DFT results

compound; space group; system; method; remark; result
tetragonal tungsten(VI) oxytetrachloride (WOCl4); I4, tetragonal; substitutional Ta on the W site, substitution level 1/5; HSE06; -; "calculated widest gap near the Fermi level 2.568 eV; calculated gap between filled and empty levels 0.256 eV; net spin moment of the cell 1 μB; largest spin moment on one atom 0.194 μB"
rhombohedral Bi8Pd3Pt; R-3, rhombohedral; -; PET-OMAD-S (machine-learned potential); -; "elastic constant C44 18.56 GPa; Poisson's ratio (Hill average) 0.393; longitudinal speed of sound in a polycrystal 2.954 km/s; transverse speed of sound in a polycrystal 1.239 km/s; elastic Debye temperature 142.2 K"
tetragonal ZnIr3Fe2; P4/mmm, tetragonal; -; PBEsol; -; bulk modulus 261 GPa
In6P5As; Pm; Si substituting for P (site 2 of 5), 1 in 10; TPSS; doubtful; "net spin moment of the cell 0.252 μB; largest spin moment on one atom 0.030 μB"
Hf5Fe2Au; I4/mcm; Zr substituting for Hf (14-fold site), 1 in 20; HSE06; -; density of states within about 0.4 eV of the Fermi level 0.614 states/eV per atom
Y8ZnP3Te4; R-3m; -; optB88-vdW; -; density of states within about 0.4 eV of the Fermi level 0.445 states/eV per atom
tetragonal Al2CaSe4 (100) surface; I422, tetragonal; film 14.9 angstroms in thickness; SCAN; doubtful: it includes the strain energy of another functional's geometry; surface energy 0.20 J/m2
cubic cadmium peroxide; Pa-3, cubic; -; MACE-MPA-0 (machine-learned potential); -; "shear modulus (Hill average) 30.80 GPa; Young's modulus (Hill average) 84.46 GPa; elastic constant C11 153.9 GPa; elastic constant C12 86.72 GPa; elastic constant C44 29.08 GPa; Poisson's ratio (Hill average) 0.371"
GaNbO4; P2/c; -; HSE06; -; "calculated widest gap near the Fermi level 4.752 eV; calculated gap between filled and empty levels 4.752 eV"
Ag2SiS3; P21/c; -; PBEsol; -; volume 20.5 Å³/atom
trigonal SbSe2; P-3m1, trigonal; two-dimensional crystal, N = 2 layers; r²SCAN+rVV10; -; density of states within about 0.2 eV of the Fermi level 0.532 states/eV per atom
trigonal HfSTe; P-3m1, trigonal; substitutional Bi on the Te site, substitution level 1/8; rVV10; -; density of states within about 0.4 eV of the Fermi level 0.348 states/eV per atom
chalcopyrite AGS; I-42d, tetragonal; substitutional N on the S site, substitution level 1/16; PBEsol; -; "lattice constant a 5.594 Å; lattice constant c 10.36 Å; mean distance from the doped site to its 4 nearest neighbours 2.030 Å; change in volume per atom -3.266 %"
monoclinic Sb2SeTe2; P21/m, monoclinic; two-dimensional crystal, 1-layer; rVV10; -; formation energy -0.07 eV/atom
cubic RhIrY2; Fm-3m, cubic; substitutional Au on the Ir site, substitution level 1/8; PBEsol; -; density of states within about 0.4 eV of the Fermi level 0.432 states/eV per atom
rhombohedral Al3Ga3In2As8; R3m, rhombohedral; substitutional C on the As site (site 5 of 8), 4.17% C-doped; HSE06; doubtful; calculated widest gap near the Fermi level 1.173 eV
orthorhombic Al2AgSrSi; Imm2, orthorhombic; -; r²SCAN; -; "lattice constant a 4.233 Å; lattice constant b 4.440 Å; lattice constant c 11.07 Å; density 4.430 g/cm³; mean distance to the nearest neighbour 2.706 Å; shortest distance between two atoms 2.512 Å"
monoclinic ZnRuCa; C2/m, monoclinic; substitutional Sr on the Ca site, substitution level 1/12; PET-OMat-S (machine-learned potential); -; substitution energy 0.62 eV
BaTa2Se5S; Cm; -; r²SCAN; -; volume 30.2 Å³/atom
YB6; Pm-3m; P substituting for B, 1 in 48; r²SCAN+D3(BJ)-ATM+SOC; doubtful: it includes the strain energy of another functional's geometry; substitution energy 3.54 eV
monoclinic Sn2Cu2Au3Ag; Pm, monoclinic; neutral Ag vacancy, 32-atom supercell, elemental reference states; BEEF-vdW; doubtful: it includes the strain energy of another functional's geometry; formation energy -0.24 eV
BaMg2; P63/mmc; (10-10) surface, 17.0 Å film; PBEsol; -; work function 2.46 eV
monoclinic ZnHg3MgTe5; Cm, monoclinic; neutral Hg vacancy (site 1 of 3), 30-atom supercell, elemental reference states; PBEsol; -; formation energy 1.47 eV
trigonal PdPt2LaSi2; P-3m1, trigonal; -; HSE06; -; calculated band gap 0.00 eV